Calculated properties

the reaction (CH3)3CNH2* → (CH3)3CNH* + H* on Mo(111) by RPBE//rev-vdW-DF2 => activation barrier from the adsorbed reactant 1.11 eV, energy of the transition state relative to the gas-phase reactant 0.52 eV
Rh(CH₂CHCH₂)* → Rh* + CH₂CHCH₂* step on aluminum/rhodium-terminated RhAl(110) by RPBE//rev-vdW-DF2 (remark: DFT didn't follow the whole path) => activation barrier from the adsorbed reactant 1.31 eV
reaction Ru(cod)(CO)3* → Ru(CO)3* + cod* on Ru(0001), cod: 1,5-cyclooctadiene by rev-vdW-DF2 (remark: this method missed its lab check; a ligand is bound by another atom than usual) => activation barrier from the adsorbed reactant 2.20 eV
bond cleavage in adsorbed SiH₃OC(CH₃)(CHC(CH₃)(O)) yielding the adsorbates SiH₂OC(CH₃)(CHC(CH₃)(O)) and H on the Si-terminated (011) facet of the MnP-type phase of RhSi (cell edges b < a < c) by rev-vdW-DF2 (remark: this method missed its lab check; a lower, chelated state may have been missed; the saddle is mainly another motion than the bond's breaking) => activation barrier from the adsorbed reactant 0.05 eV
the reaction cyclo[CH(SiI2)CHCHCHCH]* → (Cp)* + SiI2* on Si-terminated Mo3Si(110) by rev-vdW-DF2 (remark: this method missed its lab check; the barrier may be too low, as DFT didn't follow the whole path; the barrier may be far too high, as the path may not begin at the reactant's lowest pose) => activation barrier from the adsorbed reactant 1.02 eV
reaction Ir(CH2CHCHCH2)(Cp)* → Ir(CH2CHCCH2)(Cp)* + H* on Ir(211) by RPBE//rev-vdW-DF2 (remark: the barrier may be far too high, as the path may not begin at the reactant's lowest pose) => activation barrier from the adsorbed reactant 0.27 eV, energy of the transition state relative to the gas-phase reactant -1.57 eV
bond scission of adsorbed CH₂C(O)O that gives CH₂CO* and O* on copper (111) by rev-vdW-DF2 (remark: this method missed its lab check; the top lies below the separated reactants or products) => activation barrier from the adsorbed reactant 0.92 eV
reaction Al(C2H5)2(Cp)* → Al(C2H5)(Cp)* + C2H5* on Al/Sc-terminated Al3Sc(111) by rev-vdW-DF2 (remark: this method missed its lab check) => activation barrier from the adsorbed reactant 0.44 eV, energy of the transition state relative to the gas-phase reactant -1.15 eV